DFT results

With ωB97X-D3(BJ), we obtain for gaseous HfF4(NCMe)⁻ (doublet, anion of: (acetonitrile)tetrafluorohafnium) a shortest center-to-ligand Hf-F distance of 1.957 Å, a largest Hf–F separation between centre and ligand of 1.984 Å, a Hf–N separation of 2.121 Å, a smallest angle subtended at hafnium by two bonded fluorine atoms of 91 deg, a largest F–Hf–F bond angle of 174 deg and a smallest angle between Hf–F and Hf–N bonds at the same Hf atom of 87 deg.

With ωB97X-D3(BJ), we obtain for gaseous HfF4(AsH3) (name: (arsine)tetrafluorohafnium) a shortest center-to-ligand Hf-F distance of 1.912 Å, a largest Hf–F separation between centre and ligand of 1.922 Å, a Hf–As separation of 2.939 Å, a smallest angle between Hf–As and Hf–F bonds at the same Hf atom of 78 deg, a maximum bond angle θ(As-Hf-F) of 180 deg and a smallest angle subtended at hafnium by two bonded fluorine atoms of 101 deg.